ωB97M-V//ωB97X-D3(BJ) gives the protonolysis channel of the gas-phase IrF₆ + CH₃C(O)OH reaction leading to Ir(CH₃C(O)O)F₅ + HF a Eckart tunneling factor at the highest transition state (100 °C) of 1, a Eckart tunneling factor at the highest transition state (200 °C) of 1, a Eckart tunneling factor at the highest transition state (300 °C) of 1 and a Eckart tunneling factor at the highest transition state (400 °C) of 1.

optB88-vdW//rev-vdW-DF2 predicts that the reaction (Cp)* → cyclo[CCHCHCHCH]* + H* on Si-terminated HfSi(210) (axes b < c < a) (remark: not checked against measurements) has a reaction energy (each species adsorbed separately) of 0.13 eV.

G0W0@ωB97X-D3(BJ)//ωB97X-D3(BJ) predicts that gaseous Cu(acac)(py) (name: (acetylacetonato)(pyridine)copper) (remark: not checked against measurements) has a binding energy of occupied level 25 (counted from the highest, with levels of like energy grouped) of 18.5 eV, a binding energy of occupied level 26 (counted from the highest, with levels of like energy grouped) of 21.2 eV, a binding energy of occupied level 27 (counted from the highest, with levels of like energy grouped) of 21.8 eV, a binding energy of occupied level 28 (counted from the highest, with levels of like energy grouped) of 23.2 eV, a binding energy of occupied level 29 (counted from the highest, with levels of like energy grouped) of 23.8 eV and a binding energy of occupied level 30 (counted from the highest, with levels of like energy grouped) of 24.8 eV.

r2SCAN+rVV10 gives a β-Ga₂O₃(100) slab in vacuum (6 cation layers, bulk space group C2/m) (hkl referred to a 12.2×3.0×5.8 Å cell, p(2×1) surface cell, clean surfaces, 1 Al substituting Ga per 35 Å², dopants at the film centre) (remark: not checked against measurements) a mean change on doping in the bond vectors of cation layer 1 (counted from the surface, mean of both faces) of 0.00 Å, a mean change on doping in the bond vectors of cation layer 2 (counted from the surface, mean of both faces) of 0.01 Å and a mean change on doping in the bond vectors of cation layer 3 (counted from the surface, mean of both faces) of 0.03 Å.

ωB97M-V//r2SCAN+rVV10 predicts that Hf(NMe2)4 adsorbed on β-Si3N4(10-10) with 4.5 NH2 and 4.5 NH per nm² (non-dissociative adsorption, θ = 0.76 nm⁻²) (remark: not checked against measurements) has an adsorption energy (negative if bound) of -1.37 eV.

ωB97M-V/SMD//B3LYP-D4 gives the aqueous cleavage of the Si-N bond of SiF3-NHCH3 (a cluster model of SiCN) by F⁻ (3 further explicit waters, etchant at 1 mol/L, associative path) (remark: this method missed its lab check; the change with temperature is unreliable; ωB97M-V's Si-N barriers are far below those from measured etch rates) a Gibbs energy barrier at 80 °C (largest rise from the reactants or any minimum reached first) of 42.8 kJ/mol and a log10 of the Eyring rate per bond in s⁻¹ (80 °C, 1 mol/L of etchant) of 6.5.

RPBE + transition-state theory with a kT/h prefactor predicts that a regular Si-Si bond site near the interface in model 3 of the SiO₂/Si(001) stack (1.6 Å into the Si from interface 1, total charge 0, reaction: Si-Si + H2S → Si-SH + H-Si) (remark: one path at one site in one model; an end point may not be fully relaxed; more than one step, with one saddle converged; not checked against measurements) has a log10 of the zero-point-corrected forward rate per second (at 125 °C) of -12.2 and a log10 of the zero-point-corrected forward rate per second (at 400 °C) of -1.7.

DD-r2SCAN predicts that the magnesium–oxygen complex (Mg_Si–O_C) in 4H-SiC (No. 186) (lowest-energy structure taken separately for each charge) (remark: not checked against measurements) has a relaxation volume (charge +1, Fermi level at the valence band top) of 4.1 Å³, a relaxation volume (charge +1, Fermi level at the conduction band bottom) of 4.6 Å³, a slope of the formation energy with tensile biaxial strain in the (001) plane (charge +1, Fermi level at the valence band top) of -153 meV/%, a slope of the formation energy with tensile strain under uniaxial stress along [100] (charge +1, Fermi level at the valence band top, minimum over orientations) of -89 meV/% and a slope of the formation energy with tensile strain under uniaxial stress along [100] (charge +1, Fermi level at the valence band top, maximum over orientations) of -19 meV/%.

ωB97M-V//ωB97X-D3(BJ) predicts that Ru(cymene)(chd) + OH → Ru(cyclo[C(CH(CH₂)(CH₃))CHCHC(CH₃)CHCH])(chd) + H₂O in the gas phase (chd: 1,3-cyclohexadiene, cymene: p-cymene) has a Eckart tunneling factor at the highest transition state (100 °C) of 1, a Eckart tunneling factor at the highest transition state (200 °C) of 1, a Eckart tunneling factor at the highest transition state (300 °C) of 1 and a Eckart tunneling factor at the highest transition state (400 °C) of 1.

DD-PBE0 on HSE06 geometries gives the arsenic–arsenic complex (As_N–As_N) in GaN (charge +1, spin 1/2, about Cs symmetry, nucleus: As with 4 Ga at 2.28 to 2.34 Å, part of the defect and with the most spin, mean of 2 alike) (remark: the isotropic part lacks core polarization) an isotropic ⁷⁵As hyperfine coupling a of 126 MHz and an axial ⁷⁵As hyperfine coupling b (A∥ = a + 2b) of 112 MHz.

r2SCAN meta-GGA gives an O atom (bonded to 3 Ga at 1.82 to 1.96 Å) in amorphous Ga2O3 (defect-free, quenched sample 6) (remark: such values missed their lab check; a learned potential made the glass) a quadrupole coupling C_Q of ¹⁷O of 4.59 MHz and a field-gradient asymmetry η of 0.51.

r2SCAN+rVV10 gives the band of the symmetric N-C stretch of CH3 bonded to N (the lower in wavenumber of 2 such; one mode per cell) at the reacting site after the step Hf(NMe2)4 → Hf(NMe2)3* + NMe2* on bare AlN(10-10) (cell area 0.9 nm²) (remark: the product may have lower forms) a harmonic wavenumber of 899 cm-1 and a harmonic wavenumber with D in place of H of 795 cm-1.